Formula & Symmetry & Case & Theory & Remark & Result \\
\hline
CHNH* dissociation into CH* and NH* on Rh(111) & - & - & harmonic transition-state theory on r²SCAN+rVV10//rev-vdW-DF2 & the same calculation in rev-vdW-DF2 missed its lab check on barriers; the slab's lower magnetic state isn't used & log10 of the forward rate constant in s⁻¹ (200 °C) 2.7; log10 of the forward rate constant in s⁻¹ (300 °C) 4.5; log10 of the forward rate constant in s⁻¹ (400 °C) 5.8; log10 of the backward rate constant in s⁻¹ (300 °C, per site at unit coverages) -2.0 \\
SiF4 adsorbed on bare amorphous InGaZnO4 & - & coverage 0.86 per nm², intact & RPBE-D3//r²SCAN+rVV10 & not checked against measurements; one small patch, and a learned potential made the glass & adsorption energy (negative if bound) -0.91 eV \\
amorphous SiO2 with 4.1 OH per nm² & - & O atom (in a molecule with no bond to the surface; bonded to C; one of 2 alike) of intact adsorbed RuCpEt(CO)2, coverage 0.69 per nm² & r²SCAN+rVV10 & one small patch, and a learned potential made the glass; the surface is metastable, as it has a lower form & bond length O-C 1.15 Å; height above the adsorbate-free surface's top heavy atom -2.9 Å \\
gas-phase reaction RhH(PF3)4 → Rh(PF3)4 + H & - & - & a collision-limit estimate on r²SCAN-D4//PBE0-D3(BJ) with Lindemann falloff & not checked against measurements & log10 of an upper bound on the rate constant in s⁻¹ (300 °C, in 100 Pa of N2) -10.4 \\
beta-Ga2O3 & C2/m, No. 12 & silicon-hydrogen pair (Si_{Ga}–H_{i}), charge 0, at a 4-fold site of Ga, C1 symmetry, local vibrational mode: the 3rd highest of 5, a bend or wag of H across its bonds to Si and Ga & DFT-r2SCAN & - & isotope shift of the harmonic wavenumber (D in place of the defect's H) -306.8 cm-1; harmonic H/D wavenumber ratio (D in place of the defect's H) 1.342 \\
the reaction SiCl2OC(CH3)(CHC(CH3)(O))* → SiClOC(CH3)(CHC(CH3)(O))* + Cl* on Si-terminated MnP-type RhSi(011) (axes b < a < c) & - & - & rev-vdW-DF2 & - & Si-Cl distance in the transition state (breaking bond) 2.37 Å; magnitude of the transition state's imaginary frequency (rigid slab) 46 cm-1; net Bader charge on the adsorbate in the transition state -1.46 e; zero-point correction to the forward barrier -0.02 eV \\
reaction P2* → 2 P* on Ni-terminated δ-Ni2Si(100) (axes b < a < c) & - & - & r²SCAN+rVV10//rev-vdW-DF2 & not checked against measurements; the surface itself rearranges & reaction energy (each species adsorbed separately) -0.53 eV \\
SiH2I2_ads on molybdenum (111) & - & - & optB88-vdW//rev-vdW-DF2 & the same calculation in rev-vdW-DF2 missed its lab check on binding energies; some starts fell apart, so it may be short-lived & harmonic free energy of adsorption at 10 Pa (200 °C) -0.13 eV; harmonic free energy of adsorption at 10 Pa (300 °C) 0.12 eV; harmonic free energy of adsorption at 10 Pa (400 °C) 0.36 eV \\
tetragonal P42/nmc phase of ZrO2 in which yttrium replaces 12.5% of the cations, filling consecutive cation planes normal to the polar phase's b axis one at a time, and 3.12% of the oxygen atoms are removed for charge balance & - & Zr28Y4O62 supercell, cell shape and volume relaxed to zero stress & DFT-HSE06 & the tetragonal cell is distorted, and is tetragonal only on average & mean optical permittivity 4.56 \\
gaseous In(NMe2) & - & name: (dimethylamido)indium & PBE0-D3(BJ)//ωB97X-D3(BJ) & not checked against measurements; more diffuse functions might bind the anion more & adiabatic electron affinity 0.23 eV; anion vertical detachment energy 0.22 eV \\
Si nitride Si-N scission by HF (Si(NHSiH3)2F-NHSiH3 cluster, aqueous phase) & - & associative pathway, 3 additional explicit waters, etchant concentration 1 mol/L & ωB97M-V/SMD//B3LYP-D4 & this method missed its lab check; ωB97M-V's Si-N barriers are far below those from measured etch rates & Gibbs energy barrier at 25 °C (largest rise from the reactants or any minimum reached first) 48.0 kJ/mol; log10 of the Eyring rate per bond in s⁻¹ (25 °C, 1 mol/L of etchant) 4.4; log10 of the second-order Eyring rate constant per bond in L mol⁻¹ s⁻¹ (25 °C, dilute limit) 4.4 \\
NbOI2-structured monolayer NbOBr2 & - & in a form with no polar shift, on its own relaxed lattice & DFT-PBEsol & not checked against measurements & energy relative to the polar form 9.32 meV per 8-atom cell \\